First-principles data

Crystal	Space group	Functional	Mean distance from Mo to its 4 nearest neighbours [Å]
Cu$_{2}$MoO$_{5}$	C2/m	DFT-r2SCAN	1.776
C$_{2}$Cr$_{3}$Mo	Fmm2	DFT-r2SCAN	2.202
CrMoAg6S8	Amm2	DFT-PBEsol	2.221